{"formula": "Ta₂WMo₅N₈", "sg": "P3m1", "xc": "r²SCAN", "density of states within about 0.4 eV of the Fermi energy [states/eV per atom]": 0.345}